W substituting for Sc at the coincidence interface of Al3Sc(111) with Ti(0001), one solute atom per 0.87 nm², matched at 1:4 surface cells, rotated by 0°, Ti strained by -1.6% and -1.6%
functional: r2SCAN meta-GGA
remark: not checked against measurements; an idealized interface, with no sites tried inside the Ti
impurity segregation energy at the most favourable site with respect to a substitutional lattice site in bulk Al3Sc (negative = exothermic): -1.19 eV

(0001)-oriented α-Al2O3 with a bare surface, band of the rock of CH3 bonded to Si (the highest in wavenumber of 4 such; 3 modes per cell) at the reacting site after the step SiMe3Cl → SiMe3* + Cl*, 1.4 nm² cell
functional: GGA-PBEsol
remark: not checked against measurements; other bonds also changed, which the equation doesn't show; the product may have lower forms
infrared intensity I_⊥ (per cell, field perpendicular to the surface plane): 65 km/mol

clean W(110) surface, O atom (bonded to C, and to 2 W of the surface; one of 2 alike) of intact adsorbed W(CO)6, coverage 0.88 per nm²
functional: RPBE ΔSCF on r²SCAN+rVV10 geometries
remark: its lab check passed, but had no case like this; partly dissociated, with a bond stretched by over 18%; at best metastable, as a reacted form is lower
O 1s core-level binding energy (CLBE, Fermi-level reference, aligned to one measured peak): 531.29 eV

SiH2I2* → SiH2I* + I* elementary reaction on Si-terminated PtSi ((011) facet, axes b < a < c) with an F precoverage of 5.1 per nm², 1.58 nm² cell
functional: optB88-vdW//rev-vdW-DF2
remark: not checked against measurements; it may split as it lands
energy change of the surface reaction, each species adsorbed on its own: 0.05 eV

clean GaAs(110) surface, Ga atom (bonded to 3 C, and to As of the surface) of intact adsorbed GaEt3, coverage 0.74 per nm²
functional: r²SCAN on r²SCAN+rVV10 geometries
remark: at best metastable, as a reacted form is lower
ground-state q_Bader(Ga): 1.16 e
Bader charge on core-ionised Ga, counting the hole's positive charge: 1.32 e
Bader electrons gained by the adsorbate upon core-hole creation (overestimates the charge transfer): 0.39

TaN (space group No. 189), ruthenium hopping between interstitial positions
functional: optB86b-vdW on r²SCAN geometries
remark: not checked against measurements
migration energy along [001]: 2.20 eV
3D migration barrier: 2.71 eV

TiN (space group No. 225), bismuth diffusing by the vacancy mechanism, on Ti's site, paired with a vacancy of Ti
functional: r2SCAN meta-GGA
remark: this method missed its lab check
E_a for diffusion at constant c_v: 3.11 eV

HfN(100) slab, initially bare, with F surface coverage of 1.2 atoms per square nanometre, 0.81 nm² cell
functional: rev-vdW-DF2//r²SCAN+rVV10
surface work function: 3.39 eV
modification-induced work function change, ΔΦ: 0.55 eV

Al on Hf's site near the interface of amorphous HfO2 on amorphous Al2O3, 5.5 Å into the amorphous HfO2 from interface 2, at a site bonded to 6 O
functional: HISS
remark: one site in one model; a metastable level in HSE06; the same calculation in HSE06 missed its lab check
(0/-1) charge transition level above the VBM of amorphous HfO2: 1.21 eV

α-cristobalite SiO2 (101) face, 4.9 single silanols per square nanometre, after adding 1.2 HCl units per square nanometre, recoil ejection of H2O from the surface, kick along the outward normal to the group H2O as a whole, which has 1 O-Si bond to the surface and whose O lies 1.40 Å below the highest atom, 1.63 nm² cell at 0 K, one trajectory after a recoil of 7.274 eV
functional: r²SCAN molecular dynamics
remark: may be off, as the trajectory didn't conserve energy well
net spin moment inside the atomic spheres of the H2O at 98.76 fs: 0.00 Bohr magnetons
net spin moment inside the atomic spheres of the H2O at 121.21 fs: 0.00 Bohr magnetons

amorphous ternary oxide containing indium and zinc in a mole ratio of 2 to 1, O atom (bonded to 4 In at 2.12 to 2.38 Å), defect-free, quenched sample 4
functional: HSE06 on r²SCAN geometries
remark: such values missed their lab check; a learned potential made the glass
C_Q(¹⁷O): -1.87 MHz

reaction Al(Me-amd)I2* → AlI2* + Me-amd* on Al/Cu-terminated η2-CuAl(001) (axes b < c < a), Me-amd: N,N'-dimethylacetamidinate
functional: harmonic transition-state theory on rev-vdW-DF2
remark: this method missed its lab check on barriers
base-10 logarithm of the forward reaction rate constant in s⁻¹ at 200 °C: 7.2
base-10 logarithm of the forward reaction rate constant in s⁻¹ at 300 °C: 8.4
base-10 logarithm of the forward reaction rate constant in s⁻¹ at 400 °C: 9.2
log10 of the backward rate constant in site⁻¹ s⁻¹ at 300 °C and unit coverages: 9.1
log10 of the reaction probability per gas-surface collision at 300 °C: 0.0

reaction Ni(dmap)2* → Ni(dmap)* + dmap* on Al/Ni-terminated NiAl(110) precovered with 7.3 CH3 per nm², 1.64 nm² cell, dmap: 1-dimethylamino-2-propoxide
functional: rev-vdW-DF2
remark: this method missed its lab check on clean surfaces' barriers; the clean surface was searched harder than the layer; only an estimate, as no saddle converged; it binds differently on the clean surface; DFT didn't follow the whole path; the clean surface's value is doubtful
change in transition-state energy from the clean surface, with both energies relative to the gas: 2.51 eV

the reaction ZrCp2Cl* → ZrCpCl* + (Cp)* on Al-terminated D023-ZrAl3(110)
functional: rev-vdW-DF2
remark: this method puts whole depositions too far uphill
energy change of the surface reaction, each species adsorbed on its own: -0.26 eV

β-Ga2O3 (space group No. 12), Zr_Ga-V_Ga associate, on the Ga site with 4 O neighbours at a mean 1.84 Å and the Ga site with 4 O neighbours at a mean 1.84 Å, net spin 2 μB at charge 0 and 1 μB at charge -1
functional: r2SCAN meta-GGA
remark: it has rearranged away from the named sites; one charge is never the lowest (negative U); such values missed their lab check
effective phonon frequency ħΩ for charge state 0 in the 0/-1 configuration coordinate diagram: 32 meV
Franck–Condon energy E_FC in final charge state -1, from the ground-state geometry of initial charge state 0: 0.83 eV
Huang–Rhys factor for lattice relaxation after the charge-state change 0 → -1, evaluated in charge state -1: 19
effective phonon frequency ħΩ for charge state -1 in the 0/-1 configuration coordinate diagram: 34 meV
free-to-bound emission linewidth at 0 K (electron capture in charge state 0): 0.41 eV

reaction MoO2(acac)2(g) + 4 HCOOH(g) → Mo(s) + 11 HCHO(g) + 3 CO(g), acac: acetylacetonate
functional: r²SCAN+rVV10//rev-vdW-DF2
remark: this method missed its lab check, putting depositions too far uphill
electronic energy change of the reaction, ΔE: 17.14 eV
Gibbs free energy change at 200 °C for gaseous reactants and products each at 1 bar: 9.12 eV
Gibbs free energy change at 300 °C for gaseous reactants and products each at 1 bar: 7.69 eV
Gibbs free energy change at 400 °C for gaseous reactants and products each at 1 bar: 6.27 eV